DFT results

Q: What does TM give for Al2B3N5 (Imm2)?
A: The volume is 7.6 Å³ per atom.